{"formula": "Ag3Br2H", "sg": "P-3m1", "xc": "RPBE", "electron effective mass [m_e]": 0.33}
{"formula": "Ba2O6TiZr", "sg": "P4/mmm", "xc": "r2SCAN+rVV10", "volume [Å³/atom]": 14}
{"formula": "BiSbTe3", "sg": "P3m1", "case": "at 0.5 GPa", "xc": "PBEsol+D3", "volume [Å³/atom]": 32}
{"formula": "CdPbSeTe", "sg": "P3m1", "xc": "DFT (r2SCAN)", "remark": "without LO-TO splitting", "highest zone-center phonon [cm-1]": 167}